Calculated properties

hexagonal Zr6NiGa2 (P-62m, No. 189), (11-20) surface plane, 2 Zr termination above NiGa2 and, on the other side, Zr termination above 2 Zr by r²SCAN => mean surface energy 1.73 J/m², mean tensile surface stress averaged over directions 1.2 N/m
cubic Li2AgPb (F-43m, No. 216), (111) surface plane, Li termination above Pb and, on the other side, Li termination above Ag by r²SCAN => mean surface energy 0.57 J/m², mean tensile surface stress averaged over directions 0.0 N/m
orthorhombic Sc3Co2Ge3 (Cmcm, No. 63), (001) surface plane, Sc termination above Co and, on the other side, ScGe termination above Sc by r²SCAN => mean surface energy 1.49 J/m², mean tensile surface stress averaged over directions 1.4 N/m
trigonal BaIrSbO6 (P312, No. 149), (10-11) surface plane, 2 O termination above Sb and, on the other side, 2 O termination above Ir by r²SCAN => mean surface energy 0.80 J/m², filled surface states above valence top 0.15 eV, mean tensile surface stress averaged over directions 0.5 N/m
Heusler Ru2CrSn, (111) surface plane, half a layer of Ru termination above Cr and, on the other side, half a layer of Ru termination above Sn by r²SCAN => mean surface energy 2.57 J/m², mean tensile surface stress averaged over directions 1.2 N/m
trigonal Ti8Al4CO3 (P-3m1, No. 164), (10-11) surface plane, Ti termination above Al, Ti, C, Ti, Al, O and Ti and, on the other side, Al termination above Ti, Ti, Al, O and Ti by r²SCAN => mean surface energy 1.76 J/m², mean tensile surface stress averaged over directions 1.4 N/m
tetragonal BaIr2GaP (I4mm, No. 107), (001) surface plane, Ba termination above P and, on the other side, Ga termination above 2 Ir by r²SCAN => mean surface energy 0.94 J/m², mean tensile surface stress averaged over directions 0.3 N/m
tetragonal Nb5Si3 (I4/mcm, No. 140), (110) surface plane, 2 Nb termination above Si and, on the other side, Nb2Si2 termination above 2 Nb by r²SCAN => mean surface energy 2.62 J/m², mean tensile surface stress averaged over directions 2.8 N/m
C14 YMg2, (0001) surface plane, 3 Mg termination above Y and, on the other side, Y termination above Mg by r²SCAN => mean surface energy 1.01 J/m², mean tensile surface stress averaged over directions 0.5 N/m
monoclinic Bi10O12(SeO4)3 (C2, No. 5), (20-1) surface plane, O termination above O and BiSe and, on the other side, Bi termination above 4 O by r²SCAN => mean surface energy 0.68 J/m², mean tensile surface stress averaged over directions -0.4 N/m
hexagonal SrPdAu4 (P-6m2, No. 187), (10-11) surface plane, Au termination above Au and SrAu2 and, on the other side, Pd termination above SrAu2 by r²SCAN => mean surface energy 1.05 J/m², mean tensile surface stress averaged over directions 0.9 N/m
hexagonal Zr5Sb3P (P63/mcm, No. 193), (0001) surface plane, Zr2P termination above Zr3Sb3 and, on the other side, Zr3Sb3 termination above Zr2P by r²SCAN => mean surface energy 1.35 J/m², mean tensile surface stress averaged over directions 0.8 N/m
rhombohedral ordered Sn0.5Ge0.5Te (R3m, No. 160), (10-14) surface plane, Ge termination above Te and, on the other side, Sn termination above Te by r2SCAN+rVV10 => mean surface energy 0.47 J/m², mean tensile surface stress averaged over directions 0.4 N/m
Ca4ZnGa3 (Pmm2), (001) surface, ending in Ca over Ga, Ga, Ca, Ca and Ga and, on the other side, ending in Ca over Zn by r²SCAN => mean surface energy 0.53 J/m², mean tensile surface stress averaged over directions 0.9 N/m
monoclinic P2Se2O9 (Cc, No. 9), (130) surface plane, 2 O termination above O and PO and, on the other side, O termination above 2 O by r²SCAN => mean surface energy 0.39 J/m², mean tensile surface stress averaged over directions 0.2 N/m
tetragonal CuMg4O5 (I4/mmm, No. 139), (101) surface plane, Cu termination above O and, on the other side, O termination above Mg, O, Mg, O, Mg, O and Mg by r²SCAN => mean surface energy 2.32 J/m², mean tensile surface stress averaged over directions 0.3 N/m
B2 YAg, (111) surface plane, Ag termination above Y and, on the other side, Y termination above Ag by r²SCAN => mean surface energy 1.18 J/m², mean tensile surface stress averaged over directions 1.0 N/m
cubic Laves phase TmAl2, (100) surface plane, Tm termination above 2 Al and, on the other side, 2 Al termination above Tm by r²SCAN => mean surface energy 1.63 J/m², mean tensile surface stress averaged over directions 1.5 N/m
monoclinic Ag2CuFeF7 (C2/c, No. 15), (11-1) surface plane, F termination above F and F and, on the other side, 2 F termination above F by r2SCAN+U => mean surface energy 0.60 J/m², filled surface states above valence top 0.26 eV, empty surface states below conduction bottom 0.17 eV, mean tensile surface stress averaged over directions 1.0 N/m
orthorhombic GeSe2 (Fdd2, No. 43), (010) surface plane, half a layer of Se termination above Ge and, on the other side, half a layer of Se termination above Se and Ge by r2SCAN+rVV10 => mean surface energy 0.43 J/m², filled surface states above valence top 0.49 eV, mean tensile surface stress averaged over directions 0.3 N/m
orthorhombic ordered Ba0.5Sr0.5Ag (Amm2, No. 38), (100) surface plane, SrAg termination above BaAg and, on the other side, BaAg termination above SrAg by r²SCAN => mean surface energy 0.53 J/m², mean tensile surface stress averaged over directions 0.5 N/m
orthorhombic Hf2Ni3Rh3 (Pmmm, No. 47), (001) surface plane, HfNi termination above NiRh and, on the other side, 2 Rh termination above HfNi by r²SCAN => mean surface energy 2.63 J/m², mean tensile surface stress averaged over directions 2.7 N/m
Sc5SbTe5 (C2/m), (001) surface, ending in Te over ScTe and, on the other side, ending in ScTe over ScTe and ScSb by r2SCAN+rVV10 => mean surface energy 0.75 J/m², mean tensile surface stress averaged over directions 0.5 N/m
Cu3Fe4V6O24 (P1), (01-1) surface, ending in O over half a plane of Cu2O2 and VO2 and, on the other side, ending in O over half a plane of Cu2O2 and VO by r2SCAN+U => mean surface energy 0.68 J/m², empty surface states below conduction bottom 0.18 eV, mean tensile surface stress averaged over directions 1.9 N/m
Ti3Mn2In (P4/mmm), (100) surface, ending in Mn2In over 3 Ti and, on the other side, ending in 3 Ti over Mn2In by r²SCAN => mean surface energy 2.47 J/m², mean tensile surface stress averaged over directions 1.7 N/m
LaPd2O4 (I41/a), (211) surface, ending in Pd over O and, on the other side, ending in O over O and LaO by r²SCAN => mean surface energy 1.27 J/m², mean tensile surface stress averaged over directions 1.2 N/m
C15 GdRh2, (100) surface plane, Gd termination above 2 Rh and, on the other side, 2 Rh termination above Gd by r²SCAN => mean surface energy 1.98 J/m², mean tensile surface stress averaged over directions 2.1 N/m
Ba4Y2Cu6O13 (Pmmm), (010) surface, ending in Ba (out of Ba2YO2) over Cu3O5, Ba2YO2 and Cu3O4 and, on the other side, ending in BaYO2 (out of Ba2YO2) over Cu3O4 by r²SCAN => mean surface energy 1.15 J/m², mean tensile surface stress averaged over directions 1.4 N/m
triclinic Ba9Nb10O30 (P-1, No. 2), (100) surface plane, half a layer of O termination above Ba2Nb2O2, 4 O, Ba2Nb2O2, 4 O and BaNb2O2 by r²SCAN => mean surface energy 1.39 J/m², mean tensile surface stress averaged over directions -0.6 N/m
hexagonal PrPdPb (P-62m, No. 189), (11-21) surface plane, 2 Pd termination above 2 Pr and, on the other side, PdPb termination above Pr by r²SCAN => mean surface energy 0.89 J/m², mean tensile surface stress averaged over directions 1.3 N/m
Heusler Cu2MnIn, (100) surface plane, 2 Cu termination above MnIn and, on the other side, MnIn termination above 2 Cu by r²SCAN => mean surface energy 1.51 J/m², mean tensile surface stress averaged over directions 2.1 N/m
Sr2Zn2Sb2O (P63/mmc), (0001) surface, ending in SrO over Zn and, on the other side, ending in Zn over Sb by r²SCAN => mean surface energy 0.57 J/m², mean tensile surface stress averaged over directions 0.9 N/m